AgCs2H6Ir (P-3m1); HSE06 hybrid DFT; theoretical band gap 4.29 eV
Ce3Na5O8 (R-3m); HSE06 hybrid DFT; theoretical band gap 0.33 eV
AlBa2Pt2 (R-3m); r2SCAN+rVV10; theoretical band gap 0.00 eV
C12H8Eu2N4O14 (C2/c); HSE06 hybrid DFT; theoretical band gap 2.61 eV
AlO6Pt2 (Pnnm); HSE06 hybrid DFT; theoretical band gap 0.00 eV
Ag8Sn3 (C2/m); r2SCAN meta-GGA; theoretical band gap 0.00 eV
Au4La3Sr (P4/mmm); r2SCAN meta-GGA; theoretical band gap 0.00 eV
CeCs3La3S8 (R-3m); HSE06 hybrid DFT; theoretical band gap 2.54 eV
C20H18Br2O4 (P-1); r2SCAN+rVV10; theoretical band gap 2.95 eV
Cr4F11O (P1); HSE06 hybrid DFT; theoretical band gap 2.70 eV
CuEuScTe3 (Cmcm); HSE06 hybrid DFT; theoretical band gap 0.67 eV
CuGa4La2Ni3 (P-4m2); r2SCAN meta-GGA; theoretical band gap 0.00 eV
K2MnS8Zr3 (R3m); HSE06 hybrid DFT; theoretical band gap 1.61 eV
Sr2ScSnO6 (Fm-3m); HSE06 hybrid DFT; theoretical band gap 0.00 eV
Sc6SiSe5 (C2/m); HSE06 hybrid DFT; theoretical band gap 0.00 eV
Mn3O8Tl2 (C2/m); r2SCAN+U; theoretical band gap 0.00 eV